Computed values

Formula  Symmetry  System  Functional  Result  experimental value
NiCo6Ge  P-6m2  -  HSE06  magnetic moment 1.50 μB per atom  -
La3Pt3Bi4  I-43d  +2% biaxial strain parallel to (001), zero out-of-plane strain  PBEsol  calculated band gap 0.00 eV  -
RhPdIn2  P4/mmm  relaxed from P4/mmm polymorph 2  PET-OMat-S (machine-learned potential)  shear modulus (Hill average) 35.73 GPa; Young's modulus (Hill average) 97.91 GPa; elastic constant C11 161.4 GPa; elastic constant C12 97.55 GPa; elastic constant C13 117.5 GPa; elastic constant C33 142.6 GPa  -
BaLuCuCoO5  P4mm  -  PBEsol+SOC  density of states within about 0.2 eV of the Fermi level 0.695 states/eV per atom; largest spin moment on one atom 2.262 μB; largest orbital moment on one atom, in size 0.183 μB  -
Ge4SiC  P3m1  at a pressure of 15 GPa  WC  density of states within about 0.2 eV of the Fermi level 0.194 states/eV per atom  -
alpha-CV2  -  at a pressure of 2.5 GPa  HSE06  density of states within about 0.4 eV of the Fermi level 0.341 states/eV per atom  -
PbS  I4/mmm  -  r2SCAN+rVV10  calculated band gap 0.60 eV  PbS (NaCl type, Fm-3m): band gap 0.42 eV
Ta5Al2C3  R-3m  -  SevenNet-l3i5 (machine-learned potential)  lowest optical phonon at the zone centre (negative if imaginary) 39.52 cm⁻¹  -
ordered Sr0.75Ca0.25O3  C2  under +3.6% shear between [010] and [001]  HSE06  calculated band gap 4.54 eV  -
Ti4RuFe3  I4/mmm  I4/mmm-type order, 50% pairs of dissimilar atoms  r²SCAN  calculated band gap 0.00 eV  -
Ti2NbSn  P4_2/mmc  constrained to the Ti2VSn lattice  PBEsol  density of states within about 0.4 eV of the Fermi level 1.351 states/eV per atom  -
CsCl-type CoSi  Pm-3m  +0.5% [111] uniaxial strain  PBEsol+SOC  magnetic moment 0.24 μB per atom  -
Cu4Zn5  I4/mmm  -  MS1  density of states within about 0.2 eV of the Fermi level 0.209 states/eV per atom  -
CaNiN  P4_2/mmc  -  PBEsol  formation energy -0.75 eV per atom  -
cubic perovskite SrFeO3  -  ε_biax = +1% in the (111) plane  r²SCAN  volume 11.4 Å³ per atom  -
MgGe5O6  P4mm  at 3 GPa  PBE0@PBE  calculated band gap 2.08 eV  -